Compound; System; Method; Remark; Result
GeO2 in the amorphous state; reaction Ge-O + HCl → Ge-Cl + H-O of one molecule with one Ge-O bond, a single typical 1.74 Å bond between the attacked Ge (bound to 4 O) and the leaving O (bound to 2 Ge, bond angle 126°); PBE0-D3(BJ) on r2SCAN+rVV10 geometries; "a learned potential made the glass; the highest of 2 saddles; the attacked bond doesn't fully break"; calculated Eg(Γ) at the transition state 4.84 eV
a-C:H with 36 at.% H (modeled as C96H54); reaction C=C + HBr → C(Br)-CH of one molecule with one C=C bond, at one 1.35 Å bond picked for a low transition state, with the attacked C bonded to 1 H and 2 C, and the double bond's other C to 1 H and 2 C at angles of 118° and 125° to the bond; PBE0-D3(BJ) on r2SCAN+rVV10 geometries; the glass is a bond-switching model; "calculated HOMO–LUMO gap at Γ of the initial molecule-free cell 3.67 eV; calculated zone-centre energy gap of the cell at the product geometry 3.84 eV"
amorphous Zn2SiO4; reaction Zn-O + HCl → Zn-Cl + H-O of one molecule with one Zn-O bond, at one 1.87 Å bond picked as typical, with the attacked Zn bonded to 4 O, and the leaving O to 1 Si and 2 Zn at angles of 111° and 127° to the bond; PBE0-D3(BJ) on r2SCAN+rVV10 geometries; "a learned potential made the glass; the molecule falls apart with no barrier; the attacked bond doesn't fully break"; calculated zone-centre energy gap of the cell at the product geometry 4.70 eV
La2Hf2O7 in the amorphous state; reaction Hf-O + H2 → Hf-H + H-O of one molecule with one Hf-O bond, one site chosen for a low-lying TS, bond length 1.98 Å, attacked Hf neighbors: 6 O, leaving O neighbors: 1 Hf + 2 La, angles to the bond: 106°, 128°; r2SCAN+rVV10; a learned potential made the glass; "calculated HOMO–LUMO gap at Γ of the initial molecule-free cell 4.23 eV; calculated Γ–Γ gap of the periodic cell at the reactant-complex geometry 4.23 eV"